In experiments on GeTe (R3m), the optical gap is 0.5 eV. At the PBEsol0 level, α-germanium(II) telluride (R3m, no. 160) shows a calculated band gap Eg of 1.39 eV.